Simulation summary

CH3C(O)CHCCH2 adsorbed on Sc/Si-terminated ScSi(010) (axes c < a < b) by rev-vdW-DF2 (remark: this method missed its lab check; the program warned about an electronic state) => ΔE<sub>ads</sub> (negative for stable adsorption) -3.72 eV, formation energy relative to CH<sub>4</sub>(g), H<sub>2</sub>O(g) and H<sub>2</sub>(g) 3.56 eV